amorphous Ga-Zn-O with Ga:Zn = 1:5, O atom (bonded to 1 Ga and 2 Zn; 3.54 Å from the defect) at an O vacancy holding two H (charge 0; as two H on metals; the missing O was bonded to 4 Zn; nearest metals Zn at 1.7 Å, Zn at 1.8 Å, Zn at 2.8 Å, Zn at 2.9 Å and Zn at 3.7 Å) | DFT-r2SCAN (remark: such values missed their lab check; a learned potential made the glass; the sign means little, as η is near 1) | quadrupole coupling C_Q of ¹⁷O -5.18 MHz | field-gradient asymmetry η 0.91
an O vacancy with added H near the interface of amorphous HfO2 on amorphous In3GaZn2O8, 0.5 Å into the amorphous In3GaZn2O8 from interface 1 | DFT-HSE06 (remark: one site in one model; shallow levels aren't counted; the passivant doesn't stay bonded at the defect) | stable charge with the Fermi level at the VBM of amorphous In3GaZn2O8 3 e | stable charge with the Fermi level at the CBM of amorphous In3GaZn2O8 1 e
amorphous oxide with a metal composition of In:Ga:Zn = 1:3:2, O atom (bonded to 2 Ga and 1 Zn; 3.38 Å from the defect) at an O vacancy (charge +2; the missing O was bonded to 1 In, 1 Ga and 1 Zn; nearest metals Zn at 2.4 Å, In at 2.5 Å, Ga at 2.8 Å, Zn at 3.1 Å and Zn at 3.3 Å) | DFT-r2SCAN (remark: not checked against measurements; a learned potential made the glass; without the cell's charged background, about 0.2 eV higher per unit of positive charge; with the core hole its sign may differ) | initial-state O 1s binding-energy shift (relative to its element's mean in the defect-free film) -0.66 eV | initial-state O 1s binding-energy shift (relative to the same atom without the defect) -0.39 eV
gas-phase reaction Sn(NEt2)2 → Sn(NEt2) + NEt2 | a collision-limit estimate on ωB97M(2)//PBE0-D3(BJ) (remark: not checked against measurements) | log10 of an upper bound on the high-pressure rate constant in s⁻¹ (200 °C) -7.4 | log10 of an upper bound on the high-pressure rate constant in s⁻¹ (300 °C) -2.6 | log10 of an upper bound on the high-pressure rate constant in s⁻¹ (400 °C) 0.8